We ran r²SCAN on BaSrHf2O6 (space group I-42m) and found that its formation energy is -3.7 eV per atom.
We ran MACE-MPA-0 (machine-learned potential) on FeZn13 (space group C2/m) and found that its formation energy is 0.0 eV per atom.
When Ag2ZnBr2I2 (space group P1) is calculated with r²SCAN+SOC, the formation energy is -0.7 eV per atom.
When Hf2Br5Cl (space group Amm2) is calculated with SevenNet-l3i5 (machine-learned potential) (remark: doubtful: it includes the strain energy of another functional's geometry), the formation energy is -1.5 eV per atom.
We ran rev-vdW-DF2 on Sn4S6TeSe (space group Pm) and found that its formation energy is -0.3 eV per atom.
We ran r²SCAN on ZrPd3Si5 (space group Imm2) and found that its formation energy is -0.3 eV per atom.
When Y5SiSe4 (space group I4/m) is calculated with HSE (remark: doubtful: it includes the strain energy of another functional's geometry), the formation energy is -1.9 eV per atom.
We ran GGA-PBEsol on CaNi2Sb2 (space group C2/m) and found that its formation energy is -0.5 eV per atom.
We ran r²SCAN on Mn4Fe3Pd (space group Fmmm) (remark: doubtful: it includes the strain energy of another functional's geometry) and found that its formation energy is 0.3 eV per atom.
When ordered InSe0.5S0.5 (space group P-6m2) is calculated with DFT-LDA, the formation energy is -0.5 eV per atom.
When ordered Mg0.5Hg0.5S (space group Cm) is calculated with DFT-LDA (remark: doubtful: it includes the strain energy of another functional's geometry), the formation energy is -0.9 eV per atom.
When HfSnPt2S8 (space group C2/c) is calculated with LAK (remark: doubtful: it includes the strain energy of another functional's geometry), the formation energy is -0.8 eV per atom.
When Nb4Zn3 (space group P6/mmm) is calculated with GGA-PBEsol, the formation energy is -0.1 eV per atom.
When Cu4Ge2SeSTe4 (space group Cm) is calculated with r²SCAN, the formation energy is -0.2 eV per atom.
We ran GGA-PBEsol on Rb2K2CdBi2 (space group R-3m) and found that its formation energy is -0.3 eV per atom.
When MoMn3Pd12 (space group P4/mmm) is calculated with r²SCAN, the formation energy is -0.3 eV per atom.
When nickel carbide (space group P6322) is calculated with DFT-LDA, the formation energy is 0.0 eV per atom. When Ni3C (R-3c) is measured, the formation enthalpy is 9 kcal/mol (298 K).
When TiNi5As (space group P4/mmm) is calculated with PET-OMat-S (machine-learned potential), the formation energy is -0.4 eV per atom.
When C18H14O2Se2 (space group P-1) is calculated with DFT-LDA (remark: doubtful: it includes the strain energy of another functional's geometry), the formation energy is 0.0 eV per atom.
When CaPtS3 (space group P63/mmc) is calculated with GGA-PBEsol, the formation energy is -0.8 eV per atom.
When WFeNi6 (space group P4/mmm) is calculated with GGA-PBEsol, the formation energy is 0.0 eV per atom.
When Mg2Hg4Se5S (space group P1) is calculated with vdW-DF (remark: doubtful: it includes the strain energy of another functional's geometry), the formation energy is -0.6 eV per atom.
When Ru4Pd5 (space group I4/mmm) is calculated with SevenNet-l3i5 (machine-learned potential), the formation energy is 0.1 eV per atom.
When Cs2AgCl (space group Cmcm) is calculated with GGA-PBEsol, the formation energy is -0.9 eV per atom.
When WMo3TiC5 (space group Amm2) is calculated with GGA-PBEsol, the formation energy is -0.2 eV per atom.
We ran PET-OMat-S (machine-learned potential) on Fe7Pt2Ni5 (space group P4/mmm) and found that its formation energy is -0.1 eV per atom.
When Sr2Pt3AuSn4 (space group P-4m2) is calculated with GGA-PBEsol, the formation energy is -0.8 eV per atom.
When SrZnSn2 (space group Cmcm) is calculated with MS-PBEl (remark: doubtful: it includes the strain energy of another functional's geometry), the formation energy is -0.4 eV per atom.
We ran GGA-PBEsol on AuSn4Sb (space group R-3m) and found that its formation energy is 0.0 eV per atom.
We ran SCAN+rVV10 on Mg2PbZnS4 (space group P3m1) and found that its formation energy is -1.1 eV per atom.
We ran r²SCAN on VRuCoPd (space group Pmmm) and found that its formation energy is 0.0 eV per atom.
When BeAg2SnTe4 (space group P1) is calculated with MACE-MPA-0 (machine-learned potential), the formation energy is -0.2 eV per atom.